First-principles data

With DFT (r2SCAN), we obtain for a carbon–hydrogen defect pair (C_As–H_i) in zinc-blende AlAs (charge -2, C2v symmetry, local vibrational mode: the 5th highest of 14) a vibrational frequency in the harmonic approximation of 675 cm^-1 and a harmonic frequency with ¹³C substituted for ¹²C at the defect C atom of 654 cm^-1.
Calculations on the band of the antisymmetric Mo-Cl stretch of Cl bonded to Mo (one mode per cell) at the reacting site after the step O-MoCl4* + AlMe3 → O-MoMeCl3* + AlMe2Cl (earlier: MoCl5 binds at O-H and loses Cl as HCl) on α-cristobalite SiO2(101) with a single-silanol density of 4.9 nm⁻² (slab model with a cell area of 1.6 nm²) with DFT-PBEsol (remark: not checked against measurements; the product may have lower forms; less sure, as it couples to atoms that were held) yield an infrared intensity I_⊥ (per cell, field perpendicular to the surface plane) of 0.6 km/mol.
Calculations on a single Si vacancy in the near-interface region of Si2N2O on (001)-oriented Si (5.0 Å from interface 2 into the Si, bonded to 4 Si atoms) with DFT (r2SCAN) (remark: one site in one model; a nearby site is lower; a lower state of another sort isn't counted; its rebonding leaves an atom further out short of a bond; not converged with the cell's size; the same calculation in HSE06 missed its lab check) yield an effective U for charge state +1 of 0.04 eV and an effective U for charge state 0 of 0.84 eV.
Calculations on the reaction Co(CH2CHCH2)(CO)3* → Co(CH2CHCH)(CO)3* + H* on Si-terminated CoSi2(111) precovered with 2.7 N(CH3)2 per nm² (1.49 nm² cell) with rev-vdW-DF2 (remark: this method missed its lab check on clean surfaces' barriers) yield a reaction barrier measured from the adsorbed reactant of 0.31 eV.